Calculations on a slab cut parallel to the (100) plane of Au4BiPd4 (film thickness ~9 Å, plane indexed on the ordered lattice, Cd replacing the outermost Au atoms) with HISS yield a density of states within about 0.2 eV of the Fermi level of 0.377 states/eV per atom. Calculations on a sheet of GeSeTe [P3m1] (1 layer) with rev-vdW-DF2 yield a density of states within about 0.2 eV of the Fermi level of 0.684 states/eV per atom. With PBEsol+SOC, we obtain for BaYb2NiO5 [Immm] (remark: 4f moments left out) a density of states within about 0.2 eV of the Fermi level of 0.294 states/eV per atom, a largest spin moment on one atom of 0.870 μB and a largest orbital moment on one atom, in size of 0.074 μB. With r2SCAN+rVV10+SOC, we obtain for the (100) surface of TlCuF3 [I4/mcm] (8.9 Å film) a density of states within about 0.2 eV of the Fermi level of 0.256 states/eV per atom. Calculations on AsPdRu(1 1 0) [F-43m] (d_slab = 10.1 Å) with r2SCAN yield a density of states within about 0.2 eV of the Fermi level of 0.575 states/eV per atom. Calculations on Pd3Ta(1 0 0) [P21/m] (d_slab = 9.5 Å) with r2SCAN yield a density of states within about 0.2 eV of the Fermi level of 0.575 states/eV per atom. With PBEsol, we obtain for Al2CY6 [Fm-3m] a density of states within about 0.2 eV of the Fermi level of 0.656 states/eV per atom, a shear modulus (Hill average) of 45.40 GPa, a Young's modulus (Hill average) of 109.8 GPa, an elastic constant C11 of 116.0 GPa, an elastic constant C12 of 36.35 GPa and an elastic constant C44 of 49.53 GPa. Calculations on RhV [P4/mmm] with WC yield a density of states within about 0.2 eV of the Fermi level of 1.089 states/eV per atom and a mean Fermi velocity of 4.401 10⁵ m/s.